DFT results

When Al8P4Sb3As (R3m) is calculated with PW91 (remark: doubtful: it includes the strain energy of another functional's geometry), the Al2PAs–Al2PSb mixing energy (R3m endmembers as reference) is 7.937 meV atom⁻¹.
When Al8P4SbAs3 (R3m) is calculated with DFT (PBE) (remark: doubtful: it includes the strain energy of another functional's geometry), the Al2PAs–Al2PSb mixing energy (R3m endmembers as reference) is 8.516 meV atom⁻¹.